Q: What does B1WC give for LiAuH2 (lithium gold hydride) (R-3m, no. 166) (uniaxial strain ∥ [0001]: -1.5%)?
A: The calculated band gap E_g is 1.1 eV.

Q: What does mBJ give for Mg4TeO3 (P63mc, no. 186)?
A: The calculated band gap E_g is 4.0 eV.

Task: estimate the PBEsol result for Ge2Sn5Si (Cmm2, no. 35).
Answer: calculated band gap E_g 0.0 eV

Q: What does GW (G0W0@r2SCAN) give for wurtzite MgSe (P63mc) (+2.4% biaxial strain in the (10-10) plane, other dimensions held)?
A: The calculated band gap E_g is 4.3 eV.
As measured, unstrained MgSe (zinc blende, F-43m) has a band gap of 4.05 eV (300 K).

Q: What does sX-LDA give for ScPtP (F-43m)?
A: The calculated band gap E_g is 0.5 eV.

Q: What does LDA give for Ca4AsP11 (P1, no. 1) (biaxial ε_∥ = -1%, (100) plane)?
A: The calculated band gap E_g is 1.0 eV.

Q: What does HSE06 give for ScBiOS2 (Ima2)?
A: The calculated band gap E_g is 1.8 eV.

Q: What does SOGGA give for cesium nitrate (Pmmn, no. 59) (+2% biaxial strain parallel to (100), zero out-of-plane strain)?
A: The calculated band gap E_g is 3.1 eV.

Task: estimate the HSE06 result for InAl2N3 (indium aluminum nitride) (P3m1, no. 156).
Answer: calculated band gap E_g 2.3 eV

Q: What does HSE06 give for Ga2S2Te (Cc, no. 9)?
A: The calculated band gap E_g is 2.7 eV.

Q: What does HSE06 give for Cd3ZnSe3Te (Pm, no. 6)?
A: The calculated band gap E_g is 1.6 eV.

Task: estimate the r2SCAN+SOC result for Heusler MnFe2Si (shear strain of +3.6% between the [110] and [001] directions).
Answer: calculated band gap E_g 0.0 eV

Q: What does r2SCAN+SOC give for Sn2PbSi (I-42d) (-2% uniaxial strain along [110])?
A: The calculated band gap E_g is 0.0 eV.

Task: estimate the HISS result for Ag2ZnCl4 (silver zinc chloride) (I-4, no. 82).
Answer: calculated band gap E_g 4.4 eV

Q: What does M08-SO give for Hf2ZrSnSe8 (hafnium zirconium tin selenide) (P3m1, no. 156) (shear strain of +3.6% between the [11-20] and [0001] directions)?
A: The calculated band gap E_g is 2.9 eV.

Q: What does HISS give for KClF6 (R-3)?
A: The calculated band gap E_g is 4.9 eV.